Computed values

DFT (r2SCAN) gives ordered In$_{0.75}$Ga$_{0.25}$P$_{0.25}$Sb$_{0.75}$ (space group R3m) a lattice constant a of 4.446 Å and a c-axis length of 43.71 Å.
DFT (r2SCAN) gives intermetallic Pt$_2$Pd$_7$ (space group P$\bar{3}$1m) a lattice constant a of 4.788 Å, a c-axis length of 6.788 Å, a D$_{calc}$ of 13.99 g cm⁻³, an average nearest-neighbor distance ⟨d$_{NN}$⟩ of 2.759 Å and a minimum interatomic distance of 2.757 Å.
DFT (r2SCAN) predicts that a substitutional oxygen impurity at the nitrogen site in GaAlNP (space group P$\bar{4}$m2) (1 out of 8) has a lattice constant a of 3.526 Å, a c-axis length of 9.774 Å, an average distance from the dopant site to its 4 nearest neighbors of 2.094 Å and a relative variation of the volume per atom of 0.444 %.
DFT (r2SCAN) gives ordered Mg$_{0.5}$Cd$_{0.5}$Se (space group P3m1) a lattice constant a of 4.283 Å and a c-axis length of 20.84 Å.
DFT (r2SCAN) predicts that a substitutional gallium impurity at the aluminum site (next to 4 Al and 8 Pt) in intermetallic Pt$_4$CuAl$_3$ (space group C2/m) (1 out of 12) has a lattice constant a of 5.633 Å, a lattice parameter b of 5.632 Å, a c-axis length of 7.632 Å, an average distance from the dopant site to its 12 nearest neighbors of 2.706 Å and a relative variation of the volume per atom of 0.152 %.
DFT-PBEsol gives a (001) film of zirconium zinc carbide (Zr$_2$ZnC) (roughly 9 angstroms thick, using the ordered phase's crystallographic axes) a lattice constant a of 3.281 Å, a lattice parameter b of 17.10 Å, an average nearest-neighbor distance ⟨d$_{NN}$⟩ of 2.340 Å and a thickness between the outermost atoms of 6.893 Å.
DFT (r2SCAN) gives a substitutional phosphorus impurity at the nitrogen site (site 4 of 6) in scandium indium aluminum nitride (Sc$_2$In$_3$AlN$_6$) (space group Pmm2) (1 out of 12) a lattice constant a of 3.242 Å, a lattice parameter b of 4.590 Å, a c-axis length of 9.848 Å, an average distance from the dopant site to its 6 nearest neighbors of 2.481 Å and a relative variation of the volume per atom of 5.790 %.
DFT (r2SCAN) gives a substitutional bromine impurity at the sulfur site in YTlSSe (space group P6$_3$mc) (1 out of 8) a lattice constant a of 4.097 Å, a c-axis length of 15.59 Å, an average distance from the dopant site to its 3 nearest neighbors of 2.951 Å and a relative variation of the volume per atom of 2.335 %.